{"compound": "Cs3ScF6", "space_group": "I4/m", "method": "r²SCAN", "hole mass (harmonic mean over directions) [m_e]": 5.495, "highest zone-centre vibration of the computed cell [cm⁻¹]": 492.5}
{"compound": "PtSSe", "space_group": "P3m1", "system": "P = 4 GPa", "method": "rev-vdW-DF2", "volume [Å³/atom]": 18.4}